Calculated properties

With binary-encounter-Bethe (BEB) theory on G0W0 levels//ωB97X-D3(BJ), we obtain for gaseous BH2(OEt) (name: ethoxyborane) (remark: not checked against measurements) an electron energy at the ionization cross section maximum of 78 eV.
Calculations on gaseous GeF3(NH2) (name: aminotrifluorogermane) with binary-encounter-Bethe (BEB) theory on G0W0 levels//ωB97X-D3(BJ) (remark: not checked against measurements) yield an electron energy at the ionization cross section maximum of 102 eV.
With binary-encounter-Bethe (BEB) theory on G0W0 levels//ωB97X-D3(BJ), we obtain for gaseous acnac (name: the neutral radical of the 4-methylamino-3-penten-2-onato ligand) (remark: not checked against measurements) an electron energy at the ionization cross section maximum of 78 eV.
With binary-encounter-Bethe (BEB) theory on G0W0 levels//ωB97X-D3(BJ), we obtain for gaseous AsF2 (name: arsenic difluoride) (remark: not checked against measurements) an electron energy at the ionization cross section maximum of 94 eV.